First-principles data

r²SCAN+rVV10 run on hydroxylated (101) face of α-cristobalite SiO2 with 4.9 OH nm⁻² present as single silanols, band of the symmetric Hf-O stretch of OH bonded to two Hf (mixed with the Hf-O stretch of O bonded to two Hf; one mode per cell) at the reacting site after the step Hf-O-H* + Hf(NMe2)4 → Hf-O-Hf(NMe2)3* + HNMe2 (earlier: HfCl4 binds at O-H and loses Cl as HCl, then H2O replaces the grafted group's Cl with OH, releasing HCl (three times)), 1.6 nm² supercell (remark: such values missed their lab check in r2SCAN+rVV10; the product may have lower forms; less sure, as it couples to atoms that were held) finished: harmonic wavenumber = 595 cm-1, harmonic wavenumber with D in place of H = 588 cm-1
harmonic transition-state theory on RPBE//rev-vdW-DF2 run on the reaction Cu(hfac)(cod)* → Cu(cyclo[CCH2CH2CHCHCH2CH2CH])(hfac)* + H* on Al-terminated θ-CuAl2(001) precovered with 21.9 Cu per nm², 1.83 nm² cell, cod: 1,5-cyclooctadiene, hfac: hexafluoroacetylacetonate (remark: the surface itself rearranges; counts from the reactant's rearranged layer; the layer is metastable; may be too fast, as any rise to the separated fragments isn't counted) finished: log10 of the reaction probability per collision from the gas (300 °C) = -15.2
HSE06-D3(BJ) on r²SCAN+rVV10 geometries run on AP-stacked bilayer MgI2 along the sliding path from AbC AcB to AbC BaC, stacking listed bottom to top, anions in uppercase (remark: not checked against measurements) finished: change in the electrostatic potential step (vacuum above minus below) = -9.3 mV, switchable 2D polarization (half the magnitude of the change in the vertical dipole per area) = 0.041 pC/m
HSE06+D3(BJ)//r²SCAN+rVV10 run on 2-atom Mg cluster adsorbed on H-passivated Si(100)-2×1, one H bonded to every dimer atom, lowest-energy isomer identified, without surface reaction (remark: the same calculation in r2SCAN+rVV10 missed its lab check) finished: binding energy per atom against free atoms (positive if bound) = 0.58 eV
DFT-HSE06 run on ordered Ga0.75Al0.25P [P-43m], Li_Al, alloy with an ordered atomic arrangement (remark: not converged with the cell's size; a charge may not be stable) finished: zero phonon line (electron capture at charge -1) = 1.68 eV, relaxation energy (electron capture at charge -1) = 0.38 eV, mean phonon energy (electron capture at charge -1) = 34 meV, lower bound on the Huang Rhys factor (electron capture at charge -1) = 11.1, classical barrier to nonradiative capture (electron capture at charge -1) = 1.12 eV, emission peak if radiative (electron capture at charge -1) = 1.30 eV
DFT-HSE06 run on beta-gallium sesquioxide, Sr_Ga, charge +2, spin 3/2, on the Ga site with 6 O at a mean 2.00 Å, about Cs symmetry, nucleus: O with 2 Ga at 1.88 to 2.04 Å and 1 Sr at 2.39 Å, with the most spin, mean of 2 alike (remark: a lower, rearranged state exists; a state with opposed spins is lower; the ground state is unsure) finished: principal ¹⁷O hyperfine value (smallest in size) = -0.92 MHz, principal ¹⁷O hyperfine value (middle in size) = -1.36 MHz, principal ¹⁷O hyperfine value (largest in size) = -91.6 MHz, core-polarization part of the isotropic ¹⁷O hyperfine coupling = 25.7 MHz
rev-vdW-DF2 on r²SCAN+rVV10 geometries run on amorphous-phase GeSe, reaction Ge-Ge + HF → Ge-F + H-Ge of one molecule with one Ge-Ge bond, at one representative 2.5 Å bond, attacked Ge coordinated to 2 Se and 2 Ge, leaving Ge coordinated to 2 Se and 2 Ge at 92°, 99° and 144° to that bond (remark: not checked against measurements; a learned potential made the glass) finished: energy of the molecule beside the bond before it reacts (relative to the free gas and the empty glass) = -0.45 eV
PBEsol on rescaled r²SCAN geometries run on zirconium(IV) oxide [P21/c], cleavage fracture on (010) planes, baddeleyite-type, setting with a < b < c and β = 99°, cut at an interlayer spacing of 0.08 Å, O termination on both faces (remark: not checked against measurements) finished: rigid work of separation (both faces together, unrelaxed) = 5.49 J/m², peak traction (in rigid separation, estimated at r2SCAN's peak opening) = 41.1 GPa
binary-encounter-Bethe (BEB) theory on G0W0 levels//ωB97X-D3(BJ) run on gaseous LaCl3(AsH3), name: (arsine)trichlorolanthanum (remark: not checked against measurements) finished: peak total electron-impact ionization cross section = 21.5 Å², electron energy at the peak of the ionization cross section = 64 eV
DFT-r2SCAN run on F_O defect in a-Ga-Zn-O (Ga/Zn = 1/2) (remark: a learned potential made the glass; not checked against measurements; a lower hop is often missed; one hop doesn't show how mobile it is; the sites that gave a value needn't be typical) finished: standard deviation over sites of the lowest single-hop barrier (charge +1, F moves to another place) = 0.40 eV
PBEsol on rescaled r²SCAN geometries run on burnt lime [Fm-3m], cleavage fracture on (100) planes, cleavage across an interplanar gap of 2.40 Å, exposing Ca and O atoms on each side (remark: not checked against measurements) finished: relaxed work of separation (both faces together, in the 1×1 cell) = 1.455 J/m², rigid work of separation (both faces together, unrelaxed) = 1.478 J/m², peak traction (in rigid separation, estimated at r2SCAN's peak opening) = 12.0 GPa
PBEsol ΔSCF on r²SCAN+rVV10 geometries run on adsorbate-free Rh (111) facet, surface Rh atom (bonded to 9 Rh, and to Cl of the adsorbate; 0.1 Å above the adsorbate-free surface's top heavy atom; one of 7 alike) beside the adsorbed product of the step WCl4* → WCl3* + Cl* (earlier: WCl5 dissociates at its bond to Cl), coverage = 1.01/nm2 (remark: its lab check passed, but had no case like this; the product may have lower forms) finished: core-level Rh 3d5/2 binding energy (from the Fermi level, calibrated to one measured line) = 306.91 eV, core-level Rh 3d5/2 binding-energy shift (relative to the substrate's own line) = -0.31 eV
DFT-HSE06 run on indium gallium zinc oxide [P2/m], (W_In + N_O) complex, Ga and Zn ordered in rows, charge +1, spin 1/2, on the In site with 6 O at a mean 2.19 Å and the O site with 1 Ga and 3 In at a mean 2.15 Å, about Cs symmetry, nucleus: In with 6 O at 2.15 to 2.23 Å, 3.32 Å from the atom with the most spin, mean of 2 alike (remark: sensitive to the k-mesh; the isotropic part lacks core polarization) finished: isotropic ¹¹⁵In hyperfine coupling a = 527 MHz, axial ¹¹⁵In hyperfine coupling b (A∥ = a + 2b) = 6.40 MHz
RPBE//rev-vdW-DF2 run on elementary step H2O* → OH* + H* on CH2CHCH2-covered Mo(321) with 2.7 preadsorbed CH2CHCH2 per nm², 1.11 nm² surface supercell finished: reverse activation barrier from the separately adsorbed products = 1.77 eV, energy of the transition state less that on the clean surface, both relative to the gas = 0.28 eV
rev-vdW-DF2 run on solid V(C16H22Si2) (C16H22Si2 has SMILES C[Si](C)(c1ccccc1)[Si](C)(C)c1ccccc1), molecular solid, space group: Pnma, formula units per primitive cell: 4 finished: density = 1.405 g/cm³, shortest lattice constant = 9.761 Å, middle lattice constant = 11.802 Å, longest lattice constant = 13.195 Å
r²SCAN on HSE06 geometries run on 4H-carborundum [P63mc], (P_C + Mg_Si) complex, 4H polytype, charge 0, spin 1/2, on the quasi-cubic site of C and the quasi-cubic site of Si, about Cs symmetry, nucleus: C with 3 Si at 1.85 to 1.88 Å and 1 Mg at 2.13 Å, with the most spin finished: net spin on the atom (in its Voronoi cell) = 0.505 electrons